Calculated properties

## low quartz (silica), -1.2% uniaxial strain along [0001]
GGA-PBE results
static dielectric constant ε0: 4.6
experimental value: unstrained SiO2 (hexagonal, P3121): static permittivity 4.5 (at 1 MHz)